According to r²SCAN+rVV10, a Fe monomer on bare InP(110) (remark: this method missed its lab check on metal adatoms; the adatom is metastable, as it's lower once it enters or rearranges the surface; it lies within the top layers, so is no ordinary adatom; functionals disagree on its spin) has an E_ads (vs. isolated atom, negative = bound) of -2.749 eV.

At the r2SCAN level, one additional F atom incorporated in an amorphous Ti47N33O20 matrix (in one cell, at the most stable site, with nearby atoms Ti 1.95, Ti 2.02, O 2.51 Å away) (remark: a most stable site has a host atom moved to another place, and a lower one may have been missed; a learned potential made the glass) shows a Bader effective charge of F of -0.77 e, a F partial volume (approx.) of 2.7 Å^3, a change in the cell's magnetic moment on adding F of 0.04 μB and a maximum host-atom displacement (O atom) of 1.66 Å.

According to TASK, V_O near an interface of Al2O3/SiO2/Si(001) (interface no. 4, lower (001) face of Si/amorphous SiO2, 0.9 Å from the interface into the SiO2, site coordinated by 2 Si) (remark: one site in one model; one charge is only metastable; includes a wider rearrangement of the stack; the same calculation in HSE06 missed its lab check) has a +2/0 trap level above the silicon valence band edge of -1.32 eV.

According to ωB97M-V//ωB97X-D3(BJ), the gas-phase addition MoO2(acac)2 + HCHO → Mo(HCOO)(acac)2(OH) (acac: acetylacetonate) has a κ_Eckart at 100 °C for the highest TS on the triplet path of 1.1, a κ_Eckart at 200 °C for the highest TS on the triplet path of 1.1, a κ_Eckart at 300 °C for the highest TS on the triplet path of 1 and a κ_Eckart at 400 °C for the highest TS on the triplet path of 1.

At the harmonic transition-state theory on rev-vdW-DF2 level, the reaction Ru(acac)2(CO)2* → Ru(acac)(CO)2* + acac* on Ru(10-11) (acac: acetylacetonate) (remark: this method missed its lab check on barriers) shows a log10(k_f/s⁻¹) at 200 °C of 10.9, a log10(k_f/s⁻¹) at 300 °C of 11.3, a log10(k_f/s⁻¹) at 400 °C of 11.5, a log10 k_b (s⁻¹ per site, unit coverages) at 300 °C of -0.3 and a base-10 logarithm of the reactive sticking coefficient at 300 °C of 0.0.

At the rev-vdW-DF2 level, the band of the wag of NH2 bonded to Mo (mixed with the torsion of NH2 bonded to Mo; one mode per cell) at the reacting site after the step N-MoF5* + NH3 → N-MoF4(NH2)* + HF (earlier: MoF6 binds at N-H and loses F as HF; one surface proton had also moved) on β-Si3N4(0001) functionalized with NH2 at 6.0/nm² and NH at 6.0/nm² (simulation cell of 1.5 nm²) (remark: not checked against measurements; the product may have lower forms) shows an IR band intensity per simulation cell (electric field along the surface normal) of 0.6 km/mol.

According to G0W0@ωB97X-D3(BJ)//ωB97X-D3(BJ), gaseous ScPhCl2 (name: dichloro(phenyl)scandium) (remark: not checked against measurements) has a binding energy of occupied level 13, counted from the highest, with levels of like energy grouped of 16.1 eV, a binding energy of occupied level 14, counted from the highest, with levels of like energy grouped of 17.7 eV, a binding energy of occupied level 15, counted from the highest, with levels of like energy grouped of 19.8 eV, a binding energy of occupied level 16, counted from the highest, with levels of like energy grouped of 20.3 eV, a binding energy of occupied level 17, counted from the highest, with levels of like energy grouped of 23.8 eV and a binding energy of occupied level 18, counted from the highest, with levels of like energy grouped of 24.0 eV.

At the PBEsol on r²SCAN geometries level, vacancy-mediated migration of Na in AlTi2C (P63/mmc, #194) (occupying the Al lattice site, associated with a missing Al atom) (remark: the same calculation in r2SCAN missed its lab check; a structure wasn't relaxed in its final electronic state) shows a Q at fixed vacancy concentration of 0.72 eV.